First-principles data

HSE06 predicts that a N vacancy in AlN (spin magnetic moments of 1 and 0 μB in charge states 0 and -1, respectively) (remark: the spin is unsure; such values missed their lab check) has a full width at half maximum of the emission band at 0 K for hole capture at charge -1 of 0.55 eV.
transition-state theory on HSE06-D3(BJ)//r2SCAN+rVV10 gives dicarbonyl(cyclopentadienyl)cobalt adsorbed on methylated amorphous SiO2 as a model for SiOCH, with 2.8 Si–CH3 nm⁻² and 1.4 OH nm⁻² (10 Pa gas pressure, 1.45 nm² cell) (remark: not checked against measurements; one patch of a glass that a learned potential made; the slab may have a lower form) a log₁₀ of the equilibrium fractional surface coverage of the undissociated molecule at 250 °C, reactions excluded of -6.6.
transition-state theory on r2SCAN+rVV10 predicts that the reaction Mo(CO)6 → Mo(CO)5* + CO* at a full inhibitor layer of pyrrole (bound by pyrrole → C4H4N* + ½ H2; 4.6 per nm²) on bare Mo(110) (1.54 nm² cell, gas at 10 Pa) (remark: not checked against measurements; a structure isn't fully relaxed; from a constrained structure, not a true saddle; the final products' energy is unknown; with estimated vibrations) has a log₁₀ of the net reaction rate per surface site (s⁻¹) at 150 °C, side reactions ignored of -40.6, a log₁₀ of the net reaction rate per surface site (s⁻¹) at 250 °C, side reactions ignored of -33.5 and a log₁₀ of the net reaction rate per surface site (s⁻¹) at 350 °C, side reactions ignored of -28.7.
LAK gives H_i in a stack of amorphous SiO2 between Mo(110) electrodes at 1.8 excess O per square nanometre (interface 1, 7.1 Å from the electrode's outer plane, in the amorphous SiO2 film, 8.9×10¹³ /cm²) (remark: one site in one model) a stable charge state for E_F at the electrode Fermi level of 0.00 e, a Bader charge transfer from defect to electrode, in electrons gained by the electrode of -0.03 and a Bader charge of the H atom of 0.64 e.
PBEsol ΔSCF on r2SCAN+rVV10 geometries predicts that an O atom (bonded to C, and to 2 W of the surface; one of 2 alike) of intact adsorbed tricarbonyl(2,3-dimethylbutadiene)ruthenium on clean (110) surface of tungsten (adsorbate coverage of 0.88 per nm²) (remark: its lab check passed, but had no case like this; at best metastable, as a reacted form is lower) has an O 1s BE (vs. E_F, one-point calibration to experiment) of 531.61 eV.
ωB97M-V//ωB97X-D3(BJ) gives the gas-phase dissociative electron attachment e⁻ + InH2(NMe2) → InH2 + NMe2⁻ (remark: not checked against measurements) a 0 K thermochemical threshold energy of 2.23 eV.
r2SCAN on r2SCAN+rVV10 geometries gives a free-standing (011) film of 8 cation layers cut from polar orthorhombic (Pca21) HfO2 (polar axis c, with 1 × (3 O replaced by 2 N) on each face per 37 Å² cell) (remark: not checked against measurements; includes the effect of the field from its faces' net charge) an excess energy normalised to surface area, averaged over both sides, taking the crystal and free NH3 and H2O at 0 K as zero of 3.760 J m⁻² and an energy with respect to the bulk monoclinic (P21/c) phase and isolated NH3 and H2O molecules at 0 K of 1151.1 meV per cation.
r2SCAN+rVV10 gives GaN with 16.7% cation-site Lu doping in the layered-hexagonal (h-BN-type) phase, layers held planar (lattice-matched in plane to wurtzite (0001), biaxially strained by -3%, one SQS supercell (Ga40Lu8N48)) (remark: not checked against measurements) an energy relative to the wurtzite film of 578.3 meV per formula unit.
r2SCAN-D4//ωB97X-D3(BJ) predicts that the gas-phase dissociative ionization e⁻ + SbCl2(SH) → SbCl2 + SH⁺ + 2 e⁻ (remark: not checked against measurements) has a 0 K thermochemical threshold energy of 12.91 eV.
rev-vdW-DF2 predicts that interstitial oxygen just below the Al/Ir-terminated (110) surface of IrAl (energetically most favourable site 2.15–4.3 Å into the slab, at 2.0 O atoms per square nanometre) (remark: a whole plane shifted sideways, so it may depend on the slab's size) has a lowest of the three vibrational frequencies of O (host atoms fixed) of 415 1/cm, an O local vibrational mode (LVM) frequency, middle of three, host frozen of 509 1/cm and a vibrational wavenumber of O in the frozen host (highest of its three modes) of 666 1/cm.
r2SCAN predicts that an O atom (bonded to 2 In and 1 Ga; 2.78 Å from the defect) at an O vacancy holding one H (charge -1; as H on metal; the missing O was bonded to 3 In; nearest metals In at 1.7 Å, In at 2.1 Å, In at 2.3 Å, Ga at 3.0 Å and Zn at 3.1 Å) in a-InGaZnO (In:Ga:Zn = 4:2:3) (remark: not checked against measurements; a learned potential made the glass; it may ionize in a larger cell; metals trap two of the electrons, and in HSE06 such forms are almost never as stable as charge +1; without the cell's charged background, about 0.2 eV higher per unit of positive charge; with the core hole its sign may differ) has an initial-state O 1s core-level binding energy shift relative to the O average in the defect-free film of 0.06 eV and an initial-state O 1s core-level shift (CLS) from the same atom's binding energy in the pristine structure of 0.46 eV.
r2SCAN ΔSCF predicts that an O atom (neighbours Ga at 1.92 Å (which has 5 O), Zn at 1.92 Å (3 O), Zn at 1.97 Å (4 O); 3.32 Å from the defect) at an O vacancy (charge 0; the missing O was bonded to 1 In, 1 Ga and 2 Zn; nearest metals Ga at 1.8 Å, In at 2.3 Å, Zn at 2.5 Å, Zn at 2.5 Å and Zn at 3.2 Å) in amorphous InGaZnO4 (a-InGaZnO4) (remark: not checked against measurements; a learned potential made the glass) has an O 1s XPS binding energy shift vs. the mean over O atoms in the defect-free film of 0.09 eV.
RPBE//r2SCAN+rVV10 gives the reaction SiCl4(g) + H* → SiCl3* + HCl(g) (exchange with a surface group; the two bonds swap partners) at a surface Si atom on Si(110) surface covered with adsorbed hydrogen (surface cell area 1.25 nm²) (remark: not checked against measurements) a transition-state energy relative to the adsorbed state of 3.18 eV, a TS energy vs. separated reactants of 3.34 eV, an E_a,rev (from adsorbed products) of 2.14 eV and an overall barrier height, largest energy difference between any state and a later, higher one, counting desorption of 3.34 eV.
PBEsol ΔSCF on r2SCAN+rVV10 geometries predicts that an F atom (bonded to 3 Ru of the surface; one of 2 alike) of the adsorbed product of the step WF5* → WF4* + F* (earlier: WF6 dissociates at its bond to F) on clean (0001) surface of ruthenium (adsorbate coverage of 0.99 per nm²) (remark: not checked against measurements; the product may have lower forms) has a F 1s binding energy plus the adsorbate-free surface's work function minus the 1s binding energy of F bonded to W in gaseous WF6 of -4.88 eV.
scalar-relativistic CCSD(T) predicts that the Sb–La pair (neutral atoms, isolated) (lowest electronic state found, classical scattering, repulsive part of the potential, vs. center-of-mass energy) (remark: not checked against measurements) has a momentum-transport cross section for collisions at 100 eV of 6.33 Å² and a momentum-transport cross section for collisions at 300 eV of 3.90 Å².
B2GP-PLYP-D3(BJ)//ωB97X-D3(BJ) predicts that the gas-phase dissociative ionization e⁻ + InCl2(OPh) → InCl(OPh)⁺ (rearranged) + Cl + 2 e⁻ (remark: not checked against measurements) has a 0 K thermochemical threshold energy of 11.11 eV.
B2GP-PLYP-D3(BJ)//ωB97X-D3(BJ) predicts that the gas-phase dissociative electron attachment e⁻ + SeCl(OiPr) → SeCl⁻ + OiPr (remark: not checked against measurements) has a 0 K thermochemical threshold energy of 0.06 eV.
PBE0-D3(BJ) on r2SCAN+rVV10 geometries predicts that the reaction Si-O + H2O → Si-OH + H-O of one molecule with one Si-O bond in amorphous SiO2 with one OH group per six Si atoms (Si36O75H6 model) (one scissile bond of 1.63 Å selected for a low-lying transition state, with 4 O around the target Si and 2 Si around the leaving O, whose other bond is at 138° to it) (remark: barely checked against measurements; the glass is a bond-switching model; probably about 0.2 eV too low, to judge by coupled cluster on molecules) has an energy of the transition state with respect to the separated reactants (free molecule and glass) of 0.38 eV and an energy barrier relative to the most stable pre-reaction complex at the bond of 0.71 eV.
r2SCAN ΔSCF on r2SCAN+rVV10 geometries gives a surface Co atom (bonded to H and 9 Co; level with the adsorbate-free surface's top heavy atom; one of 4 alike) beside reacted SiH2Cl2 (split into Cl2Si (on Co) and 2 × H (on Co)) on clean (0001) surface of cobalt (adsorbate coverage of 1.19 per nm²) (remark: its lab check passed, but had no case like this; other products may be lower; about the mean of a spin-split line) a XPS chemical shift of Co 2p3/2 from the substrate component of -0.03 eV, an initial-state Co 2p3/2 chemical shift referenced to the substrate signal of -0.05 eV and a final-state contribution to the Co 2p3/2 core-level shift relative to the substrate peak of 0.02 eV.
RPBE predicts that RuAl (CsCl structure) Σ3 (112)[1-10] STGB containing Cu substituted for Al (solute coverage of 1.15 nm⁻²) (remark: not checked against measurements; a lower, rearranged form isn't counted) has a segregation energy relative to the equivalent site in bulk RuAl (negative if bound), most stable site of -0.34 eV.
r2SCAN+rVV10 gives benzotriazole adsorbed on clean TiN(100) surface (1.16 nm² surface unit cell) a shortest adsorbate–surface N–Ti distance (N of the adsorbate, Ti of the surface) of 2.12 Å, a maximum N-N bond elongation in the molecule upon adsorption of 10 % and a net molecular charge in the adsorbed state (Bader partitioning) of -0.96 e.
CCSD(T)//ωB97X-D3(BJ) gives the reaction C2H5Cl(g) + e⁻ → CH2ClCH2⁻(g, weakly bound fragment complex) + H(g) (parent molecule: chloroethane) (remark: not checked against measurements) a 0 K thermochemical threshold energy of 1.30 eV.
harmonic transition-state theory on rev-vdW-DF2 gives the reaction Ti(N(CH3)2)* → Ti(CH3NCH2)* + H* on Si-terminated TiSi(210) (axes b < c < a) (remark: this method missed its lab check on barriers; the barrier may be too low, as DFT didn't follow the whole path) a log10(k_f/s⁻¹) at 200 °C of 5.8, a log10(k_f/s⁻¹) at 300 °C of 6.9, a log10(k_f/s⁻¹) at 400 °C of 7.6 and a log10 of the reverse rate constant in s⁻¹ at 300 °C, per site at unit coverages of 8.4.
r2SCAN+rVV10 gives the reaction Ga (adatom) + In (top layer) → Ga (top layer) + In (adatom) (an adatom's exchange into the top layer) on clean (110) surface of InAs (surface cell area 1.57 nm²) a zero-point energy correction to the activation energy of -0.01 eV and a ZPE(final state) − ZPE(initial state) of 0.00 eV.
binary-encounter-Bethe (BEB) theory on Hartree-Fock orbitals with an ωB97M-V threshold predicts that gaseous As(tBu)Cl2 (name: (tert-butyl)dichloroarsine) (remark: not checked against measurements) has a 10 eV total electron ionisation (EI) cross-section of 0.128 Å², a 12 eV total electron ionisation (EI) cross-section of 0.516 Å², a 15 eV total electron ionisation (EI) cross-section of 2.32 Å², a 20 eV total electron ionisation (EI) cross-section of 6.87 Å², a 30 eV total electron ionisation (EI) cross-section of 13.4 Å² and a 50 eV total electron ionisation (EI) cross-section of 18.8 Å².
PBE0-D3(BJ)/SMD//B3LYP-D4 predicts that the reaction CH3C(O)OOH + GeH(GeH3)(SiH3)2 → CH3COOH + GeH(SiH3)2(OGeH3) in aqueous solution (solutes in molecular (undissociated) form, 1 M in pure water, implicit solvation only) (remark: checked against only a few measurements) has a ΔG of reaction (25 °C) of -314.9 kJ mol⁻¹.
r2SCAN+rVV10 gives a rhombohedral-stacked MoSe2 bilayer in the AbA BcB configuration (out-of-plane pressure of 0.5 GPa, stacking labeled bottom to top, anions in uppercase) (remark: not checked against measurements) an E_VBM(Γ) − E_vac (top side) of -5.359 eV, a projected weight of the highest-energy valence band state on layer 1 from the bottom of 47 %, a projected weight of the highest-energy valence band state on layer 2 from the bottom of 53 %, an energy of the conduction band bottom at K with the top-side vacuum level set to zero of -4.058 eV, a layer-projected weight of the conduction band minimum (CBM) on layer 1 from the bottom of 100 % and a layer-projected weight of the conduction band minimum (CBM) on layer 2 from the bottom of 0.00 %.
one-shot HSE06 on r2SCAN+rVV10 orbitals and geometries predicts that a vacuum-separated Hf0.5Zr0.5O2 (110) slab containing 6 cation planes and constructed from the tetragonal structure (space group P42/nmc) (2 NH3 adsorbed on each side of the slab per 26 Å² cell, Hf and Zr on alternating planes, indexed to a 3.6 × 3.6 × 5.2 Å bulk cell) (remark: not checked against measurements; it may have no barrier to the lower form; sensitive to the arrangement of H; only metastable; the k-mesh can miss a band edge) has an ionization energy averaged over both surfaces of 5.61 eV, an electron affinity referenced to the mean vacuum level of the two surfaces of 0.61 eV and a calculated bandgap (counting any surface states) of 4.99 eV.
scalar-relativistic ωB97M-V gives the Kr–Hg pair (neutral atoms, isolated) (lowest electronic state found, relative to the separated-atom limit) (remark: not checked against measurements) a pair potential V(r) at r = 0.8 Å of 650.4 eV, a pair potential V(r) at r = 0.9 Å of 402.0 eV, a pair potential V(r) at r = 1 Å of 252.6 eV, a pair potential V(r) at r = 1.1 Å of 162.3 eV, a pair potential V(r) at r = 1.2 Å of 106.7 eV and a pair potential V(r) at r = 1.3 Å of 71.57 eV.
ωB97M-V//ωB97X-D3(BJ) predicts that the loss of Br⁻ from TaCl2Br2 on gas-phase electron attachment to leave neutral TaCl2Br (remark: not checked against measurements; a ground state's spin is unsure) has a 0 K thermochemical threshold energy of 0.47 eV.
PBE0-D3(BJ)//ωB97X-D3(BJ) predicts that the gas-phase dissociative electron attachment e⁻ + SiH3(OSiMe3) → SiH3 + OSiMe3⁻ (remark: not checked against measurements) has a 0 K thermochemical threshold energy of 2.50 eV.
scalar-relativistic LDA gives an isolated pair of neutral Ne and Ba atoms (lowest electronic state found, head-on collision, by centre-of-mass energy) (remark: not checked against measurements; the basis may hold a barely bound electron too tightly) a classical turning point at 3000 eV of 0.3393 Å.